Simulation summary

| Formula | Space group | Case | Functional | Formation energy [eV] |
|---|---|---|---|---|
| sodium yttrium oxide | No. 15 | neutral yttrium vacancy (V_Y) (site 1 of 2), 32-atom cell, from the pure elements | r2SCAN+rVV10 | 13.92 |